Q: What does r2SCAN meta-GGA give for La₃Pt₂Cu₂Si₄ (#71)?
A: The density of states at the Fermi energy is 0.64 per eV per atom.

Task: estimate the r2SCAN meta-GGA result for Ca₂La₂Ir (#123).
Answer: density of states at the Fermi energy 0.74 per eV per atom

Task: estimate the r2SCAN meta-GGA result for TaPd₁₂Sn₃ (#123).
Answer: density of states at the Fermi energy 0.16 per eV per atom

Task: estimate the r2SCAN+rVV10 result for Y₇BiSe₅ (#63).
Answer: density of states at the Fermi energy 0.50 per eV per atom

Q: What does r2SCAN meta-GGA give for Hf3Fe2Co (P4/mmm)?
A: The density of states at the Fermi energy is 0.44 per eV per atom.

Q: What does r2SCAN+rVV10 give for PdBiSb (P4/nmm)?
A: The density of states at the Fermi energy is 0.29 per eV per atom.

Q: What does r2SCAN meta-GGA give for Ti₄AgAu (#123)?
A: The density of states at the Fermi energy is 0.43 per eV per atom.

Task: estimate the r2SCAN meta-GGA result for VNi₅Ga₄ (#123).
Answer: density of states at the Fermi energy 0.51 per eV per atom

Task: estimate the r2SCAN meta-GGA result for Sr₃Ir₂C (#15).
Answer: density of states at the Fermi energy 0.49 per eV per atom

Q: What does r2SCAN meta-GGA give for SrCuSi₂ (#11)?
A: The density of states at the Fermi energy is 0.25 per eV per atom.

Task: estimate the r2SCAN meta-GGA result for La₃YMg₄ (#123).
Answer: density of states at the Fermi energy 0.85 per eV per atom

Task: estimate the r2SCAN meta-GGA result for Y₂CuGa₂ (#127).
Answer: density of states at the Fermi energy 0.62 per eV per atom